Calculated properties

Formula & Case & Theory & Remark & C_Q (e²qQ/h) of ¹⁷O [MHz] \\
\hline
amorphous InGaZnO4 of low density (5.24 g/cm³) & O atom (bonded to 1 Ga and 3 Zn at 1.90 to 2.00 Å), defect-free, quenched sample 4 & LAK on r2SCAN geometries & such values missed their lab check; a learned potential made the glass & 1.34 \\